Compound & Symmetry & System & Functional & Calculated band gap [eV] \\
\hline
Sc3GeTe2 & Fddd & (001) surface, 18.0 Å film & HISS & 0.00 \\